DFT results

According to r2SCAN, monoclinic Mg₂Hg₂PbGe₃As₈ in C2, No. 5 has a crystal density of 5.855 g/cm³, a mean nearest-neighbour distance of 2.503 Å, a lattice parameter along the a axis of 8.519 Å, a cell parameter along the b axis of 11.52 Å, a length of lattice vector c of 8.523 Å and a conventional unit cell angle β of 90.03 deg.
According to r2SCAN, triclinic Fe₄As₄TeSe₃ in P1, No. 1 has a crystal density of 7.505 g/cm³, a mean nearest-neighbour distance of 2.345 Å, a lattice parameter along the a axis of 5.924 Å, a cell parameter along the b axis of 5.999 Å, a length of lattice vector c of 6.037 Å and an average distance between Te and its 4 nearest neighbours of 2.525 Å.
According to PBEsol, tetragonal NaLi₂TeF in P4/mmm, No. 123 has a crystal density of 3.644 g/cm³, a mean nearest-neighbour distance of 2.357 Å, an average distance between Na and its 2 nearest neighbours of 2.230 Å and an average distance between Li and its 2 nearest neighbours of 2.165 Å.
According to r2SCAN, tetragonal Al₂TeS in P4/mmm, No. 123 has a crystal density of 4.135 g/cm³, a mean nearest-neighbour distance of 2.765 Å, an average distance between Te and its 6 nearest neighbours of 2.778 Å and an average distance between S and its 6 nearest neighbours of 2.778 Å.
At the HSE06 level, trigonal Sr₅TaSb₃O₁₅ in P3m1, No. 156 shows a crystal density of 6.350 g/cm³, a mean nearest-neighbour distance of 2.052 Å, a lattice parameter along the a axis of 5.657 Å, a length of lattice vector c of 11.55 Å, an average distance between Ta and its 3 nearest neighbours of 1.935 Å and an average distance between Sb and its 3 nearest neighbours of 1.911 Å.
At the r2SCAN level, orthorhombic Cs₄Mg₂Pb₂As₃P in Fmm2, No. 42 shows a crystal density of 5.001 g/cm³, a mean nearest-neighbour distance of 3.149 Å, a lattice parameter along the a axis of 9.911 Å, a cell parameter along the b axis of 10.27 Å, a length of lattice vector c of 16.32 Å and an average distance between P and its 4 nearest neighbours of 2.795 Å.
At the r2SCAN level, monoclinic Ca₄AsP₇ in Cm, No. 8 shows a crystal density of 3.034 g/cm³, a mean nearest-neighbour distance of 2.503 Å, a lattice parameter along the a axis of 8.178 Å, a cell parameter along the b axis of 7.413 Å, a length of lattice vector c of 8.542 Å and a conventional unit cell angle β of 107.1 deg.
At the r2SCAN level, tetragonal Y₄HfC₄N in I4/m, No. 87 shows a crystal density of 6.519 g/cm³, a mean nearest-neighbour distance of 2.350 Å, a lattice parameter along the a axis of 7.808 Å, a length of lattice vector c of 4.982 Å, an average distance between N and its 6 nearest neighbours of 2.431 Å and an average distance between C and its 6 nearest neighbours of 2.492 Å.
At the PBEsol level, rhombohedral Na₂PbGeCl₆ in R3, No. 146 shows a crystal density of 3.338 g/cm³, a mean nearest-neighbour distance of 2.677 Å, a lattice parameter along the a axis of 7.074 Å, a length of lattice vector c of 18.55 Å and an average distance between Na and its 6 nearest neighbours of 2.813 Å.
At the r2SCAN level, orthorhombic intermetallic Hf₅ZrFeSn₂ in Amm2, No. 38 shows a crystal density of 11.37 g/cm³, a mean nearest-neighbour distance of 2.798 Å, a lattice parameter along the a axis of 3.380 Å, a cell parameter along the b axis of 13.82 Å, a length of lattice vector c of 7.983 Å and an average distance between Zr and its 2 nearest neighbours of 2.564 Å.
According to PBEsol, monoclinic LaY₄GaSe₄ (lanthanum yttrium gallium selenide) in Cm, No. 8 has a crystal density of 5.993 g/cm³, a mean nearest-neighbour distance of 2.855 Å, a lattice parameter along the a axis of 12.96 Å, a cell parameter along the b axis of 5.793 Å, a length of lattice vector c of 9.159 Å and a conventional unit cell angle β of 134.8 deg.
According to PBEsol, orthorhombic Al₂Co₂Ni₂CuAg in Cmmm, No. 65 has a crystal density of 8.066 g/cm³, a mean nearest-neighbour distance of 2.465 Å, an average distance between Cu and its 12 nearest neighbours of 2.546 Å and an average distance between Ag and its 12 nearest neighbours of 2.595 Å.
At the r2SCAN level, rhombohedral TiVO₃ (titanium vanadium oxide) in R3c, No. 161 (remark: not the ground state) shows a crystal density of 4.692 g/cm³, a mean nearest-neighbour distance of 1.944 Å, a lattice parameter along the a axis of 5.046 Å, a length of lattice vector c of 14.14 Å, an average distance between V and its 6 nearest neighbours of 2.070 Å and an average distance between Ti and its 6 nearest neighbours of 2.022 Å.
According to r2SCAN, monoclinic Sc₂ZrTi₃Mn₂P₄ in Cm, No. 8 (remark: doubtful) has a crystal density of 4.903 g/cm³, a mean nearest-neighbour distance of 2.594 Å, a lattice parameter along the a axis of 7.271 Å, a cell parameter along the b axis of 7.479 Å, a length of lattice vector c of 13.91 Å and a conventional unit cell angle β of 90.14 deg.
At the r2SCAN level, Mg4SiGeSe8 in F-43m shows a crystal density of 4.364 g/cm³, a mean nearest-neighbour distance of 2.450 Å, a lattice parameter along the a axis of 10.81 Å, an average distance between Si and its 4 nearest neighbours of 2.319 Å and an average distance between Ge and its 4 nearest neighbours of 2.402 Å.
At the PBEsol level, tetragonal intermetallic Pt₄CuAg in I4̄m2, No. 119 shows a crystal density of 16.16 g/cm³, a mean nearest-neighbour distance of 2.729 Å, an average distance between Ag and its 16 nearest neighbours of 3.066 Å and an average distance between Cu and its 16 nearest neighbours of 3.065 Å.